Calculated properties

When the reaction TiF4* + SiH3* → TiF3* + SiH3F* on Si-terminated C49-TiSi2(021) (axes a < c < b) is calculated with r2SCAN+rVV10//rev-vdW-DF2 (remark: this method puts whole depositions too far uphill; the surface itself rearranges), the ΔrE for separately adsorbed species is -0.24 eV.
When Me-amd adsorbed on Cu(111) (Me-amd: N,N'-dimethylacetamidinate) is calculated with rev-vdW-DF2, the closest N(ads)–Cu(surf) contact is 1.96 Å, the longest C–N bond in the adsorbed species is 1.46 Å and the carbon–carbon bond length in the adsorbate is 1.51 Å.
We ran r2SCAN+rVV10 on the reaction Si-O + NH3 → Si-NH2 + H-O of one molecule with one Si-O bond in a-Si4O5N2 (at one 1.65 Å bond picked for a low transition state, with the attacked Si bonded to 2 O and 2 N, and the leaving O to 2 Si at an angle of 91° to the bond, in the product) (remark: a learned potential made the glass) and found that its q_Bader(attacked Si) is 3.12 e, its QTAIM charge of the leaving O atom is -1.46 e, its atoms-in-molecules (AIM) net charge of the molecule's nitrogen is -1.63 e and its q_Bader(transferred H) is 0.65 e.
When V_Al–V_Lu complex in Al3Lu [No. 221] is calculated with PBEsol + transition-state theory with r2SCAN vibrations (remark: the same calculation in r2SCAN missed its lab check on diffusion in compounds; a lower path may exist), the log10(D_defect / cm² s⁻¹) at 300 °C is -18.0.